First-principles data

HISS gives phosphorus on the tellurium site (P_Te) (site 1 of 4) in hexagonal WTiMo2Te8 (P-6m2) (1 in 24) an electronic density of states near the Fermi level (within about 0.4 eV) of 0.138 states/eV per atom. DFT (r2SCAN) gives monoclinic LaLu3Te2SeS (Pm) an electronic density of states near the Fermi level (within about 0.4 eV) of 0.369 states/eV per atom, a shear modulus (VRH average) of 35.42 GPa, a Hill-averaged Young's modulus of 91.72 GPa, an enthalpy of mixing ΔH_mix from the P2/m end members La4Te2SeS and Lu4Te2SeS of 13.66 meV per atom, a νH of 0.295 and a polycrystalline longitudinal elastic wave velocity vl of 3.816 km/s. DFT (r2SCAN) predicts that In2Al (C2/c) (remark: doubtful) has an electronic density of states near the Fermi level (within about 0.4 eV) of 0.395 states/eV per atom. DFT (LDA) gives a neutral cobalt vacancy defect (Vac_Co) (site 3 of 6) in monoclinic Ta2NbMoCo12 (C2) (32-atom cell) an electronic density of states near the Fermi level (within about 0.4 eV) of 1.088 states/eV per atom. hybrid DFT (HSE06) gives bromine on the oxygen site (Br_O) (next to 2 Cu) in orthorhombic Ba2CuO3 (Immm) (1 in 15) (remark: doubtful: the cells may differ in a second way, such as a distortion that only some of them made, so their differences needn't come from the stated change) an electronic density of states near the Fermi level (within about 0.4 eV) of 0.001 states/eV per atom. DFT (PBEsol) predicts that vanadium on the scandium site in AlB2-type ScB2 (P6/mmm) (1 in 8) has an electronic density of states near the Fermi level (within about 0.4 eV) of 0.260 states/eV per atom. rVV10 predicts that TaMoS3Se (P1) has an electronic density of states near the Fermi level (within about 0.4 eV) of 0.530 states/eV per atom. DFT (PBEsol) predicts that NbIr2Rh (P4/mmm) has an electronic density of states near the Fermi level (within about 0.4 eV) of 0.466 states/eV per atom.